DFT results

Experimentally, undoped MgTiO3 (geikielite, R-3) has a band gap of 3.7 eV. PBEsol0 predicts that a Cd_Ti center in ilmenite-type MgTiO3 (25% Cd) has a calculated largest energy gap near the Fermi level of 3.170 eV, a calculated gap between the highest occupied and lowest unoccupied levels of 2.153 eV, a net magnetic moment of the simulation cell (spin only) of 2 Bohr magnetons and a largest single-site spin moment (m_max) of 0.530 Bohr magnetons.

HSE06 hybrid DFT gives a Pt_Au center in cubic LaAuCu4 in F-43m (1 in 4) a ΔE_sub of -0.36 eV.

DFT (PBEsol) gives a Te_Se center in tetragonal La5CSe4 in I4 (1 in 12) a mean density of states in a window of roughly ±0.4 eV centred on EF of 0.470 states/eV per atom.

DFT (PBEsol) gives a neutral Cu_i center in tetragonal BeCu2Cl4 in I-42m (35-atom cell, from the pure elements) a formation energy E_f of 2.82 eV.

r2SCAN meta-GGA gives an As_O center (site 3 of 3) in monoclinic SnTaO3 in C2 (16.7% As) (remark: doubtful) a c of 7.130 Å.

MACE-MPA-0 (machine-learned potential) predicts that orthorhombic BaLaMg5Si3 in Imm2 has a bulk modulus B of 48 GPa.

BLYP predicts that the (100) surface of Sc2In2GaN5 in C2/m (4.6 Å film) (remark: doubtful: it includes the strain energy of another functional's geometry) has a specific surface energy of 1.89 J/m2.

HSE06 hybrid DFT gives Sc3Pt2Al in Immm a calculated Eg of 0.00 eV.

r2SCAN meta-GGA gives tetragonal ordered Hf0.75Zr0.25WAg in I4mm a volume of 18.0 Å3/atom.

RS-DDH predicts that orthorhombic ZnSeO3 in Pnma has a calculated largest energy gap near the Fermi level of 5.870 eV and a calculated gap between the highest occupied and lowest unoccupied levels of 5.870 eV.

HSE06 hybrid DFT predicts that a (101) film of Ra2TeH2 (about 8 Å thick (on the ordered crystal's own axes), with F for the outermost H) has a calculated Eg of 2.08 eV.

HISS predicts that a (11-20)-oriented trigonal RbSnInCl6 surface in P312 (7.0 Å film) has a calculated Eg of 5.07 eV.

HSE06 hybrid DFT gives a neutral V-on-In antisite in Mg2InVO6 in R3 (40-atom cell) a calculated largest energy gap near the Fermi level of 1.871 eV, a calculated gap between the highest occupied and lowest unoccupied levels of 0.000 eV, a net magnetic moment of the simulation cell (spin only) of 2 Bohr magnetons and a largest single-site spin moment (m_max) of 0.670 Bohr magnetons.

DFT-LDA gives the (0001) surface of PtNi2Ge4 in R-3m (16.9 Å film) (remark: doubtful: it includes the strain energy of another functional's geometry) a specific surface energy of 1.35 J/m2.

DFT-LDA predicts that In substituting for Pd in Zr3PtPd2Zn3 in P31m (1 in 6) has a mean density of states in a window of roughly ±0.4 eV centred on EF of 0.692 states/eV per atom.

HISS predicts that a (10-10)-oriented hexagonal Fe3Al2Si surface in P63/mmc (4.1 Å film) (remark: doubtful: it includes the strain energy of another functional's geometry) has a specific surface energy of 1.52 J/m2.

In experiments on Y2O3 (Ia-3), the electron affinity is 1.84 eV. r2SCAN meta-GGA predicts that a (001)-oriented monoclinic Y2O3 surface in C2/m (14.0 Å film) has an E_vac − E_CBM of 1.27 eV.

As measured, undoped Cu2ZnSiS4 (orthorhombic, wurtzite-derived, Pmn21) has a band gap of 3.04 eV. HSE06 hybrid DFT predicts that a Sb_Cu center in orthorhombic Cu2ZnSiS4 in Pmn21 (1 in 8) has a calculated largest energy gap near the Fermi level of 1.649 eV and a calculated gap between the highest occupied and lowest unoccupied levels of 1.649 eV.

HSE06 hybrid DFT gives Hf substituting for Cu in Cu3Sn in P63/mmc (1 in 18) a mean density of states in a window of roughly ±0.4 eV centred on EF of 0.224 states/eV per atom.

HISS gives orthorhombic ordered KNi2Te0.5Se1.5 in Amm2 (remark: doubtful: it relaxed to a cell whose proportions differ from the given one's by over 8%) a calculated Eg of 0.45 eV.

r2SCAN meta-GGA gives cubic WCr2 in Fd-3m a mean density of states in a window of roughly ±0.4 eV centred on EF of 1.201 states/eV per atom.

PBEsol+DMFT gives a neutral v_H center (site 2 of 2) in orthorhombic Li3RhH4 in Cmcm (48-atom cell) a largest lasting magnetic moment of any d shell in the paramagnetic regime of 0.227 Bohr magnetons and a largest unscreened (instantaneous) d-shell local moment of 0.973 Bohr magnetons.

r2SCAN meta-GGA predicts that a neutral Y vacancy in Y2ZnAl in Fm-3m (32-atom cell, from the pure elements) has a formation energy E_f of 2.51 eV.

LDA (VWN) gives a (110)-oriented tetragonal ZnAl3 surface in P4/mmm (10.0 Å film) (remark: doubtful) a mean density of states in a window of roughly ±0.2 eV centred on EF of 0.345 states/eV per atom.